At the rev-vdW-DF2 level, the reaction cyclo[CCHCHCHCH]* → CHCHCHCHC* on Si-terminated C54-TiSi2(111) (remark: this method missed its lab check; the surface itself rearranges) shows an activation barrier from the adsorbed reactant of 1.43 eV.
According to RPBE//rev-vdW-DF2, Al(CH<sub>3</sub>)<sub>3</sub>Cl(ads) → Al(CH<sub>3</sub>)<sub>2</sub>Cl(ads) + CH<sub>3</sub>(ads) on Rh(211) (remark: a pose with a barely broken bond is lower; the top lies below the separated reactants or products) has an activation barrier from the adsorbed reactant of -0.05 eV.
According to rev-vdW-DF2, the reaction PFO* → PF* + O* on Mo(110) (remark: this method missed its lab check) has an activation barrier from the adsorbed reactant of 0.42 eV.
According to rev-vdW-DF2, decomposition of adsorbed Co(CO)<sub>3</sub> to adsorbed Co(CO)<sub>2</sub> and adsorbed CO on Al/Co-terminated CoAl(110) (remark: this method missed its lab check; an earlier saddle may be higher) has an activation barrier from the adsorbed reactant of 0.38 eV.
At the rev-vdW-DF2 level, the reaction CF2* → CF* + F* on Ru(0001) precovered with 3.9 C per nm² (1.02 nm² cell) (remark: this method missed its lab check on clean surfaces' barriers; the search may have missed a lower arrangement of the layer) shows an activation barrier from the adsorbed reactant of 0.22 eV, a reverse activation barrier from the separately adsorbed products of 0.83 eV and an energy of the transition state less that on the clean surface, both relative to the gas of 0.20 eV.
According to rev-vdW-DF2, Co(CO)<sub>3</sub>(NO)(ads) → Co(CO)<sub>3</sub>(ads) + NO(ads) on Co(0001) (remark: this method missed its lab check; a ligand is bound by another atom than usual; it probably has a faster way to split) has an activation barrier from the adsorbed reactant of 0.26 eV.
According to optB88-vdW//rev-vdW-DF2, AlH<sub>2</sub>* → AlH* + H* on Al/Ni-terminated NiAl(110) (remark: the same calculation in rev-vdW-DF2 missed its lab check) has an activation barrier from the adsorbed reactant of 0.12 eV.
According to RPBE//rev-vdW-DF2, MoO(NH)(OH)Cl<sub>2</sub>* decomposition to MoO(NH)(OH)Cl* + Cl* over Mo/N-terminated β-Mo<sub>2</sub>N(001) has an activation barrier from the adsorbed reactant of 0.05 eV.
According to RPBE//rev-vdW-DF2, the reaction SiI3N(C(CH3)(NCH(CH3)2))(CH(CH3)2)* → iPr-amd* + SiI3* on Co/Si-terminated CoSi(100) (iPr-amd: N,N'-diisopropylacetamidinate) (remark: an adsorbate has partly split; a lower, chelated state may have been missed; only an estimate, as no saddle converged) has an activation barrier from the adsorbed reactant of 1.65 eV.
According to r²SCAN+rVV10//rev-vdW-DF2, decomposition of surface-bound RuO<sub>3</sub>(OH) to RuO<sub>3</sub>* and OH* on Ru/Si-terminated CsCl-type RuSi (110) (remark: the same calculation in rev-vdW-DF2 missed its lab check; the surface itself rearranges; only an estimate, as no saddle converged; a reactant or product has no intact minimum) has an activation barrier from the adsorbed reactant of 0.33 eV.
At the r²SCAN+rVV10//rev-vdW-DF2 level, the elementary step CH<sub>2</sub>NH* → CH<sub>2</sub>* + NH* on Si-terminated RhSi(011) in the MnP structure (b < a < c setting) (remark: the same calculation in rev-vdW-DF2 missed its lab check) shows an activation barrier from the adsorbed reactant of 1.63 eV and an energy of the transition state relative to the gas-phase reactant of -0.06 eV.
According to optB88-vdW//rev-vdW-DF2, dissociation of adsorbed Si<sub>2</sub>Cl<sub>6</sub> into 2 adsorbed SiCl<sub>3</sub> on the Si-terminated CoSi<sub>2</sub>(111) surface (remark: the same calculation in rev-vdW-DF2 missed its lab check; only an estimate, as no saddle converged) has an activation barrier from the adsorbed reactant of 1.61 eV and an energy of the transition state relative to the gas-phase reactant of 0.96 eV.